DFT results

formula; symmetry; case; expt.; method; remark; result
orthorhombic ZrSnO4; Cmmm; temperature: 300; -; Boltzmann equation in PET-MAD, on a structure that the potential relaxed and DFT didn't; -; "mean phonon thermal conductivity κph at 300 K from the Peierls-Boltzmann equation with a learned interatomic potential 29.43 W/(m K); largest eigenvalue of the κl tensor at 300 K (MLIP + BTE) 39.86 W/(m K); smallest principal value of the MLIP-based BTE lattice thermal conductivity tensor at 300 K 23.14 W/(m K); ratio of κL along the most conductive direction to that along the least conductive at 300 K (Boltzmann transport, ML interatomic potential) 1.72; Tr(κL)/3 of the isotope-pure crystal at 300 K from the phonon Boltzmann equation with an ML interatomic potential 30.32 W/(m K); mode-averaged relative phonon linewidth ⟨Γ/ω⟩ (MLFF + BTE, 300 K) 1.20 %"
trigonal LaAlWO6; P312; temperature: 300; -; Boltzmann equation in PET-MAD, on a structure that the potential relaxed and DFT didn't; -; "mean phonon thermal conductivity κph at 300 K from the Peierls-Boltzmann equation with a learned interatomic potential 3.12 W/(m K); largest eigenvalue of the κl tensor at 300 K (MLIP + BTE) 3.24 W/(m K); smallest principal value of the MLIP-based BTE lattice thermal conductivity tensor at 300 K 3.06 W/(m K); ratio of κL along the most conductive direction to that along the least conductive at 300 K (Boltzmann transport, ML interatomic potential) 1.06; Tr(κL)/3 of the isotope-pure crystal at 300 K from the phonon Boltzmann equation with an ML interatomic potential 3.12 W/(m K); mode-averaged relative phonon linewidth ⟨Γ/ω⟩ (MLFF + BTE, 300 K) 2.99 %"
rhombohedral Mg5Zn3Se16; R-3; temperature: 300; -; Boltzmann equation in PET-MAD, on a structure that the potential relaxed and DFT didn't; -; "mean phonon thermal conductivity κph at 300 K from the Peierls-Boltzmann equation with a learned interatomic potential 1.76 W/(m K); largest eigenvalue of the κl tensor at 300 K (MLIP + BTE) 1.91 W/(m K); smallest principal value of the MLIP-based BTE lattice thermal conductivity tensor at 300 K 1.68 W/(m K); ratio of κL along the most conductive direction to that along the least conductive at 300 K (Boltzmann transport, ML interatomic potential) 1.14; Tr(κL)/3 of the isotope-pure crystal at 300 K from the phonon Boltzmann equation with an ML interatomic potential 1.78 W/(m K); mode-averaged relative phonon linewidth ⟨Γ/ω⟩ (MLFF + BTE, 300 K) 2.11 %"
ZnBe4Te5; I-4m2; temperature: 300; -; Boltzmann equation in PET-MAD, on a structure that the potential relaxed and DFT didn't; -; "mean phonon thermal conductivity κph at 300 K from the Peierls-Boltzmann equation with a learned interatomic potential 28.30 W/(m K); largest eigenvalue of the κl tensor at 300 K (MLIP + BTE) 33.36 W/(m K); smallest principal value of the MLIP-based BTE lattice thermal conductivity tensor at 300 K 18.18 W/(m K); ratio of κL along the most conductive direction to that along the least conductive at 300 K (Boltzmann transport, ML interatomic potential) 1.84; Tr(κL)/3 of the isotope-pure crystal at 300 K from the phonon Boltzmann equation with an ML interatomic potential 33.71 W/(m K); mode-averaged relative phonon linewidth ⟨Γ/ω⟩ (MLFF + BTE, 300 K) 0.40 %"
NaCuO2; Pnnm; temperature: 300; -; Boltzmann equation in PET-MAD, on a structure that the potential relaxed and DFT didn't; -; "mean phonon thermal conductivity κph at 300 K from the Peierls-Boltzmann equation with a learned interatomic potential 12.72 W/(m K); largest eigenvalue of the κl tensor at 300 K (MLIP + BTE) 28.61 W/(m K); smallest principal value of the MLIP-based BTE lattice thermal conductivity tensor at 300 K 4.23 W/(m K); ratio of κL along the most conductive direction to that along the least conductive at 300 K (Boltzmann transport, ML interatomic potential) 6.77; Tr(κL)/3 of the isotope-pure crystal at 300 K from the phonon Boltzmann equation with an ML interatomic potential 12.85 W/(m K); mode-averaged relative phonon linewidth ⟨Γ/ω⟩ (MLFF + BTE, 300 K) 2.48 %"
SrCu6O4; Pbcn; temperature: 300; -; Boltzmann equation in PET-MAD, on a structure that the potential relaxed and DFT didn't; -; "mean phonon thermal conductivity κph at 300 K from the Peierls-Boltzmann equation with a learned interatomic potential 1.20 W/(m K); largest eigenvalue of the κl tensor at 300 K (MLIP + BTE) 1.42 W/(m K); smallest principal value of the MLIP-based BTE lattice thermal conductivity tensor at 300 K 0.95 W/(m K); ratio of κL along the most conductive direction to that along the least conductive at 300 K (Boltzmann transport, ML interatomic potential) 1.48; Tr(κL)/3 of the isotope-pure crystal at 300 K from the phonon Boltzmann equation with an ML interatomic potential 1.20 W/(m K); mode-averaged relative phonon linewidth ⟨Γ/ω⟩ (MLFF + BTE, 300 K) 3.66 %"
rhombohedral InGeTe; R-3m; temperature: 300; -; Boltzmann equation in PET-MAD, on a structure that the potential relaxed and DFT didn't; without scattering by electrons; "mean phonon thermal conductivity κph at 300 K from the Peierls-Boltzmann equation with a learned interatomic potential 8.72 W/(m K); largest eigenvalue of the κl tensor at 300 K (MLIP + BTE) 12.58 W/(m K); smallest principal value of the MLIP-based BTE lattice thermal conductivity tensor at 300 K 1.00 W/(m K); ratio of κL along the most conductive direction to that along the least conductive at 300 K (Boltzmann transport, ML interatomic potential) 12.55; Tr(κL)/3 of the isotope-pure crystal at 300 K from the phonon Boltzmann equation with an ML interatomic potential 9.17 W/(m K); BTE-calculated a-axis lattice thermal conductivity κL at T = 300 K using a machine learning potential (MLP) 12.58 W/(m K)"
Cs4RbSiBiAs2; P21/m; temperature: 300; -; Boltzmann equation in PET-MAD, on a structure that the potential relaxed and DFT didn't; -; "mean phonon thermal conductivity κph at 300 K from the Peierls-Boltzmann equation with a learned interatomic potential 0.24 W/(m K); largest eigenvalue of the κl tensor at 300 K (MLIP + BTE) 0.33 W/(m K); smallest principal value of the MLIP-based BTE lattice thermal conductivity tensor at 300 K 0.18 W/(m K); ratio of κL along the most conductive direction to that along the least conductive at 300 K (Boltzmann transport, ML interatomic potential) 1.82; Tr(κL)/3 of the isotope-pure crystal at 300 K from the phonon Boltzmann equation with an ML interatomic potential 0.27 W/(m K); mode-averaged relative phonon linewidth ⟨Γ/ω⟩ (MLFF + BTE, 300 K) 5.88 %"
tetragonal ZnGa2GeN4; I-42m; temperature: 300; -; Boltzmann equation in PET-MAD, on a structure that the potential relaxed and DFT didn't; -; "mean phonon thermal conductivity κph at 300 K from the Peierls-Boltzmann equation with a learned interatomic potential 90.76 W/(m K); largest eigenvalue of the κl tensor at 300 K (MLIP + BTE) 91.85 W/(m K); smallest principal value of the MLIP-based BTE lattice thermal conductivity tensor at 300 K 90.22 W/(m K); ratio of κL along the most conductive direction to that along the least conductive at 300 K (Boltzmann transport, ML interatomic potential) 1.02; Tr(κL)/3 of the isotope-pure crystal at 300 K from the phonon Boltzmann equation with an ML interatomic potential 101.59 W/(m K); mode-averaged relative phonon linewidth ⟨Γ/ω⟩ (MLFF + BTE, 300 K) 0.39 %"
tetragonal Sr4PbO5; I4; temperature: 300; -; Boltzmann equation in PET-MAD, on a structure that the potential relaxed and DFT didn't; -; "mean phonon thermal conductivity κph at 300 K from the Peierls-Boltzmann equation with a learned interatomic potential 1.91 W/(m K); largest eigenvalue of the κl tensor at 300 K (MLIP + BTE) 2.01 W/(m K); smallest principal value of the MLIP-based BTE lattice thermal conductivity tensor at 300 K 1.86 W/(m K); ratio of κL along the most conductive direction to that along the least conductive at 300 K (Boltzmann transport, ML interatomic potential) 1.08; Tr(κL)/3 of the isotope-pure crystal at 300 K from the phonon Boltzmann equation with an ML interatomic potential 1.91 W/(m K); mode-averaged relative phonon linewidth ⟨Γ/ω⟩ (MLFF + BTE, 300 K) 7.11 %"
rhombohedral RbInHf2N4; R-3m; temperature: 300; -; Boltzmann equation in PET-MAD, on a structure that the potential relaxed and DFT didn't; -; "mean phonon thermal conductivity κph at 300 K from the Peierls-Boltzmann equation with a learned interatomic potential 9.91 W/(m K); largest eigenvalue of the κl tensor at 300 K (MLIP + BTE) 12.74 W/(m K); smallest principal value of the MLIP-based BTE lattice thermal conductivity tensor at 300 K 4.24 W/(m K); ratio of κL along the most conductive direction to that along the least conductive at 300 K (Boltzmann transport, ML interatomic potential) 3.01; Tr(κL)/3 of the isotope-pure crystal at 300 K from the phonon Boltzmann equation with an ML interatomic potential 10.01 W/(m K); mode-averaged relative phonon linewidth ⟨Γ/ω⟩ (MLFF + BTE, 300 K) 1.92 %"
tetragonal CdSnAs2 (cadmium tin arsenide); I-42d; temperature: 300, grain: 50; thermal conductivity 4 W/(m K) (chalcopyrite, 300 K); Boltzmann equation in PET-MAD, on a structure that the potential relaxed and DFT didn't; -; "mean phonon thermal conductivity κph at 300 K from the Peierls-Boltzmann equation with a learned interatomic potential 10.30 W/(m K); largest eigenvalue of the κl tensor at 300 K (MLIP + BTE) 10.49 W/(m K); smallest principal value of the MLIP-based BTE lattice thermal conductivity tensor at 300 K 10.20 W/(m K); ratio of κL along the most conductive direction to that along the least conductive at 300 K (Boltzmann transport, ML interatomic potential) 1.03; Tr(κL)/3 of the isotope-pure crystal at 300 K from the phonon Boltzmann equation with an ML interatomic potential 10.46 W/(m K); mode-averaged relative phonon linewidth ⟨Γ/ω⟩ (MLFF + BTE, 300 K) 1.46 %"
cubic Ag4Al3Si3O12Cl; P-43n; temperature: 300; -; Boltzmann equation in PET-MAD, on a structure that the potential relaxed and DFT didn't; -; "mean phonon thermal conductivity κph at 300 K from the Peierls-Boltzmann equation with a learned interatomic potential 1.41 W/(m K); largest eigenvalue of the κl tensor at 300 K (MLIP + BTE) 1.41 W/(m K); smallest principal value of the MLIP-based BTE lattice thermal conductivity tensor at 300 K 1.41 W/(m K); ratio of κL along the most conductive direction to that along the least conductive at 300 K (Boltzmann transport, ML interatomic potential) 1.00; Tr(κL)/3 of the isotope-pure crystal at 300 K from the phonon Boltzmann equation with an ML interatomic potential 1.41 W/(m K); mode-averaged relative phonon linewidth ⟨Γ/ω⟩ (MLFF + BTE, 300 K) 4.43 %"
hexagonal RaPo; P63/mmc; temperature: 300; -; Boltzmann equation in PET-MAD, on a structure that the potential relaxed and DFT didn't; -; "mean phonon thermal conductivity κph at 300 K from the Peierls-Boltzmann equation with a learned interatomic potential 1.01 W/(m K); largest eigenvalue of the κl tensor at 300 K (MLIP + BTE) 1.08 W/(m K); smallest principal value of the MLIP-based BTE lattice thermal conductivity tensor at 300 K 0.88 W/(m K); ratio of κL along the most conductive direction to that along the least conductive at 300 K (Boltzmann transport, ML interatomic potential) 1.22; Tr(κL)/3 of the isotope-pure crystal at 300 K from the phonon Boltzmann equation with an ML interatomic potential 1.01 W/(m K); mode-averaged relative phonon linewidth ⟨Γ/ω⟩ (MLFF + BTE, 300 K) 2.39 %"
triclinic Cs2TiSnMo2As2O16; P-1; temperature: 300; -; Boltzmann equation in PET-MAD, on a structure that the potential relaxed and DFT didn't; -; "mean phonon thermal conductivity κph at 300 K from the Peierls-Boltzmann equation with a learned interatomic potential 0.77 W/(m K); largest eigenvalue of the κl tensor at 300 K (MLIP + BTE) 1.00 W/(m K); smallest principal value of the MLIP-based BTE lattice thermal conductivity tensor at 300 K 0.38 W/(m K); ratio of κL along the most conductive direction to that along the least conductive at 300 K (Boltzmann transport, ML interatomic potential) 2.63; Tr(κL)/3 of the isotope-pure crystal at 300 K from the phonon Boltzmann equation with an ML interatomic potential 0.78 W/(m K); mode-averaged relative phonon linewidth ⟨Γ/ω⟩ (MLFF + BTE, 300 K) 6.42 %"
tetragonal Li2VSiO5 (lithium vanadyl silicate); P4/nmm; temperature: 300; -; Boltzmann equation in PET-MAD, on a structure that the potential relaxed and DFT didn't; -; "mean phonon thermal conductivity κph at 300 K from the Peierls-Boltzmann equation with a learned interatomic potential 3.47 W/(m K); largest eigenvalue of the κl tensor at 300 K (MLIP + BTE) 3.94 W/(m K); smallest principal value of the MLIP-based BTE lattice thermal conductivity tensor at 300 K 2.53 W/(m K); ratio of κL along the most conductive direction to that along the least conductive at 300 K (Boltzmann transport, ML interatomic potential) 1.56; Tr(κL)/3 of the isotope-pure crystal at 300 K from the phonon Boltzmann equation with an ML interatomic potential 3.49 W/(m K); mode-averaged relative phonon linewidth ⟨Γ/ω⟩ (MLFF + BTE, 300 K) 7.84 %"
tetragonal MgZnS2; I-42d; temperature: 300; -; Boltzmann equation in PET-MAD, on a structure that the potential relaxed and DFT didn't; -; "mean phonon thermal conductivity κph at 300 K from the Peierls-Boltzmann equation with a learned interatomic potential 16.87 W/(m K); largest eigenvalue of the κl tensor at 300 K (MLIP + BTE) 16.90 W/(m K); smallest principal value of the MLIP-based BTE lattice thermal conductivity tensor at 300 K 16.79 W/(m K); ratio of κL along the most conductive direction to that along the least conductive at 300 K (Boltzmann transport, ML interatomic potential) 1.01; Tr(κL)/3 of the isotope-pure crystal at 300 K from the phonon Boltzmann equation with an ML interatomic potential 17.54 W/(m K); mode-averaged relative phonon linewidth ⟨Γ/ω⟩ (MLFF + BTE, 300 K) 0.86 %"
rhombohedral CuRhO2; R-3m; temperature: 300; -; Boltzmann equation in PET-MAD, on a structure that the potential relaxed and DFT didn't; -; "mean phonon thermal conductivity κph at 300 K from the Peierls-Boltzmann equation with a learned interatomic potential 48.12 W/(m K); largest eigenvalue of the κl tensor at 300 K (MLIP + BTE) 49.77 W/(m K); smallest principal value of the MLIP-based BTE lattice thermal conductivity tensor at 300 K 47.30 W/(m K); ratio of κL along the most conductive direction to that along the least conductive at 300 K (Boltzmann transport, ML interatomic potential) 1.05; Tr(κL)/3 of the isotope-pure crystal at 300 K from the phonon Boltzmann equation with an ML interatomic potential 49.10 W/(m K); mode-averaged relative phonon linewidth ⟨Γ/ω⟩ (MLFF + BTE, 300 K) 3.06 %"
Ag2CdSnS4; I-4; temperature: 300; -; Boltzmann equation in PET-MAD, on a structure that the potential relaxed and DFT didn't; -; "mean phonon thermal conductivity κph at 300 K from the Peierls-Boltzmann equation with a learned interatomic potential 0.57 W/(m K); largest eigenvalue of the κl tensor at 300 K (MLIP + BTE) 0.59 W/(m K); smallest principal value of the MLIP-based BTE lattice thermal conductivity tensor at 300 K 0.52 W/(m K); ratio of κL along the most conductive direction to that along the least conductive at 300 K (Boltzmann transport, ML interatomic potential) 1.12; Tr(κL)/3 of the isotope-pure crystal at 300 K from the phonon Boltzmann equation with an ML interatomic potential 0.57 W/(m K); mode-averaged relative phonon linewidth ⟨Γ/ω⟩ (MLFF + BTE, 300 K) 5.92 %"
hexagonal AlRhO3; P63/mmc; temperature: 300; -; Boltzmann equation in PET-MAD, on a structure that the potential relaxed and DFT didn't; -; "mean phonon thermal conductivity κph at 300 K from the Peierls-Boltzmann equation with a learned interatomic potential 76.77 W/(m K); largest eigenvalue of the κl tensor at 300 K (MLIP + BTE) 99.76 W/(m K); smallest principal value of the MLIP-based BTE lattice thermal conductivity tensor at 300 K 30.80 W/(m K); ratio of κL along the most conductive direction to that along the least conductive at 300 K (Boltzmann transport, ML interatomic potential) 3.24; Tr(κL)/3 of the isotope-pure crystal at 300 K from the phonon Boltzmann equation with an ML interatomic potential 76.94 W/(m K); mode-averaged relative phonon linewidth ⟨Γ/ω⟩ (MLFF + BTE, 300 K) 0.42 %"
triclinic RbNiO2; P-1; temperature: 300; -; Boltzmann equation in PET-OMat, on a structure that the potential relaxed and DFT didn't; -; "mean phonon thermal conductivity κph at 300 K from the Peierls-Boltzmann equation with a learned interatomic potential 2.95 W/(m K); Tr(κL)/3 of the isotope-pure crystal at 300 K from the phonon Boltzmann equation with an ML interatomic potential 3.02 W/(m K); mode-averaged relative phonon linewidth ⟨Γ/ω⟩ (MLFF + BTE, 300 K) 2.60 %; coherence fraction κC/κL at 300 K (MLIP, BTE) 23.35 %; 4-phonon scattering normalised by total scattering for heat-transporting modes at 300 K (phonon Boltzmann equation, MLFF) 9.4 %; Λ50 at 300 K (phonon BTE, MLIP) 7.0 nm"
rhombohedral NaBe6Al4SbO15; R3m; temperature: 300, grain: 20; -; Boltzmann equation in PET-MAD, on a structure that the potential relaxed and DFT didn't; -; "mean phonon thermal conductivity κph at 300 K from the Peierls-Boltzmann equation with a learned interatomic potential 12.81 W/(m K); largest eigenvalue of the κl tensor at 300 K (MLIP + BTE) 13.93 W/(m K); smallest principal value of the MLIP-based BTE lattice thermal conductivity tensor at 300 K 10.55 W/(m K); ratio of κL along the most conductive direction to that along the least conductive at 300 K (Boltzmann transport, ML interatomic potential) 1.32; Tr(κL)/3 of the isotope-pure crystal at 300 K from the phonon Boltzmann equation with an ML interatomic potential 12.84 W/(m K); mode-averaged relative phonon linewidth ⟨Γ/ω⟩ (MLFF + BTE, 300 K) 0.86 %"
rhombohedral KTl3In4S8; R-3m; temperature: 300; -; Boltzmann equation in PET-MAD, on a structure that the potential relaxed and DFT didn't; -; "mean phonon thermal conductivity κph at 300 K from the Peierls-Boltzmann equation with a learned interatomic potential 1.03 W/(m K); largest eigenvalue of the κl tensor at 300 K (MLIP + BTE) 1.11 W/(m K); smallest principal value of the MLIP-based BTE lattice thermal conductivity tensor at 300 K 0.87 W/(m K); ratio of κL along the most conductive direction to that along the least conductive at 300 K (Boltzmann transport, ML interatomic potential) 1.28; Tr(κL)/3 of the isotope-pure crystal at 300 K from the phonon Boltzmann equation with an ML interatomic potential 1.03 W/(m K); mode-averaged relative phonon linewidth ⟨Γ/ω⟩ (MLFF + BTE, 300 K) 6.22 %"
orthorhombic HfTaFeCuSn2; Pmm2; temperature: 300; -; Boltzmann equation in PET-MAD, on a structure that the potential relaxed and DFT didn't; -; "mean phonon thermal conductivity κph at 300 K from the Peierls-Boltzmann equation with a learned interatomic potential 10.11 W/(m K); largest eigenvalue of the κl tensor at 300 K (MLIP + BTE) 11.24 W/(m K); smallest principal value of the MLIP-based BTE lattice thermal conductivity tensor at 300 K 7.87 W/(m K); ratio of κL along the most conductive direction to that along the least conductive at 300 K (Boltzmann transport, ML interatomic potential) 1.43; Tr(κL)/3 of the isotope-pure crystal at 300 K from the phonon Boltzmann equation with an ML interatomic potential 10.25 W/(m K); mode-averaged relative phonon linewidth ⟨Γ/ω⟩ (MLFF + BTE, 300 K) 0.70 %"